DFT results

With MACE-MPA-0 (machine-learned potential), we obtain for Sn3Ti3Zr2Hf (Amm2, orthorhombic) an arithmetic mean of the Voigt and Reuss shear moduli of 47.00 GPa, a VRH-averaged elastic modulus E of 123.9 GPa, an ω_max(Γ) of the simulation cell of 233.3 1/cm, a ZrTiSn–HfTiSn mixing energy (P-62m endmembers as reference) of 0.098 meV/atom, a VRH Poisson's ratio of 0.319 and an aggregate compressional wave velocity VP of 4.796 km s⁻¹.
With DFT-r2SCAN, we obtain for the point defect Cd_{Hg} in HgCuAgSiSe4 (I-4, tetragonal) (1 in 4) a substitution energy of -0.96 eV.